Computed values

| Formula | Symmetry | Case | Method | Volume [Å³ per atom] |
|---|---|---|---|---|
| Hf₃Nb₂N₅ | R3̄m, no. 166 | at p = 12 GPa | DFT-PBEsol | 10.6 |